MgScPd4Sn2 intermetallic (space group R-3m), (11-20) face, 4.6 Å thin film by HSE06 (remark: doubtful: it includes the strain energy of another functional's geometry) → surface energy 1.0 J/m²
Ta3MoSi2 (tantalum molybdenum silicide) (space group Fmm2), (110) face, 6.5 Å thin film by vdW-DF3-opt2 (remark: doubtful: it includes the strain energy of another functional's geometry) → surface energy 2.7 J/m²
HfMn6Sn6 (space group P6/mmm), (10-11) surface, 8.2 Å film by AM05 (remark: doubtful: it includes the strain energy of another functional's geometry) → surface energy 1.5 J/m²
SiN2 (space group Pa-3), (110) surface, 6.3 Å film by WC (remark: doubtful: it includes the strain energy of another functional's geometry) → surface energy 4.7 J/m²
celestine (strontium sulfate) (space group Pnma), (001) face, 10.3 Å thin film by MACE-MPA-0 (machine-learned potential) → surface energy 0.5 J/m²
BaPtAl2 intermetallic (space group R3m), (11-20) face, 10.9 Å thin film by rev-vdW-DF2 (remark: doubtful: it includes the strain energy of another functional's geometry) → surface energy 1.0 J/m²
MgCu3Ga2 intermetallic (space group P63/mmc), (10-10) face, 3.6 Å thin film by HISS (remark: doubtful: it includes the strain energy of another functional's geometry) → surface energy 1.3 J/m²
Ca3Mg4 (space group P63/m), (0001) surface, 13.6 Å film by LDA (remark: doubtful: it includes the strain energy of another functional's geometry) → surface energy 0.6 J/m²
Pd5Zn4Al intermetallic (space group P4/mmm), (110) face, 8.8 Å thin film by BEEF-vdW (remark: doubtful: it includes the strain energy of another functional's geometry) → surface energy 1.1 J/m²
MgAgZn2 intermetallic (space group I-4m2), (100) face, 6.1 Å thin film by HSE06 (remark: doubtful: it includes the strain energy of another functional's geometry) → surface energy 0.9 J/m²
SrMg4 intermetallic (space group I4/m), (110) face, 10.2 Å thin film by r2SCAN+SOC (remark: doubtful: it includes the strain energy of another functional's geometry) → surface energy 0.7 J/m²
SrIn8 intermetallic (space group I4/mmm), (100) face, 4.9 Å thin film by LDA (remark: doubtful: it includes the strain energy of another functional's geometry) → surface energy 0.7 J/m²
CaBiS2Br (space group C2/m), (010) face, 8.0 Å thin film by MACE-MPA-0 (machine-learned potential) → surface energy 0.4 J/m²
NbCuSn intermetallic (space group Pnma), (010) face, 7.8 Å thin film by HSEsol+SOC (remark: doubtful: it includes the strain energy of another functional's geometry) → surface energy 1.9 J/m²
Ir2ZnGa intermetallic (space group P4/mmm), (110) face, 12.7 Å thin film by HISS (remark: doubtful: it includes the strain energy of another functional's geometry) → surface energy 2.3 J/m²
AgAl7 intermetallic (space group R-3m), (11-20) face, 5.7 Å thin film by MACE-MPA-0 (machine-learned potential) → surface energy 0.8 J/m²
Al2BP2As (space group I-4m2), (100) face, 9.1 Å thin film by optB86b-vdW (remark: doubtful: it includes the strain energy of another functional's geometry) → surface energy 1.0 J/m²
Mg2SeTe (space group R-3m), (11-20) face, 10.0 Å thin film by MS0 (remark: doubtful: it includes the strain energy of another functional's geometry) → surface energy 0.6 J/m²
ZrSbSe (space group Immm), (100) face, 9.4 Å thin film by PET-OMAD-S (machine-learned potential) → surface energy 1.1 J/m²
HfZrMoZn intermetallic (space group P4mm), (110) face, 7.1 Å thin film by HSE06 (remark: doubtful: it includes the strain energy of another functional's geometry) → surface energy 2.1 J/m²
Pb4SnSTe4 (space group Cm), (010) face, 6.9 Å thin film by PET-OMAD-S (machine-learned potential) → surface energy 0.5 J/m²
Zr2PtSi2 (zirconium platinum silicide) (space group Immm), (100) face, 7.6 Å thin film by r2SCAN+SOC (remark: doubtful: it includes the strain energy of another functional's geometry) → surface energy 2.3 J/m²
V3Cu2 (space group I4/mmm), (001) surface, 20.6 Å film by HSE06 (remark: doubtful: it includes the strain energy of another functional's geometry) → surface energy 2.0 J/m²
Pd7Au5 intermetallic (space group C2/m), (100) face, 12.8 Å thin film by PBEsol → surface energy 1.5 J/m²
Ru2Co2NiAl5 (space group R-3m), (11-20) surface, 6.1 Å film by SevenNet-l3i5 (machine-learned potential) → surface energy 1.9 J/m²
MgZn2Se2Te (space group Cm), (010) surface, 6.2 Å film by r²SCAN → surface energy 0.4 J/m²
IrPtNi2Al4 intermetallic (space group I4mm), (100) face, 8.1 Å thin film by OFR2 (remark: doubtful: it includes the strain energy of another functional's geometry) → surface energy 1.7 J/m²
LiSr2RuO6 (lithium strontium ruthenium oxide) (space group I4/m), (100) face, 10.9 Å thin film by r²SCAN → surface energy 0.9 J/m²
Pd3Bi (space group Pmma), (100) surface, 7.0 Å film by MACE-MPA-0 (machine-learned potential) → surface energy 0.9 J/m²
LaRhNiSnAs (space group P4/nmm), (100) surface, 8.6 Å film by r2SCAN+rVV10 → surface energy 1.2 J/m²
TiTa2Mo3 intermetallic (space group P4/mmm), (110) face, 9.0 Å thin film by r²SCAN → surface energy 2.6 J/m²
Sc3Sn intermetallic (space group Pm-3m), (111) face, 5.1 Å thin film by PBEsol → surface energy 1.2 J/m²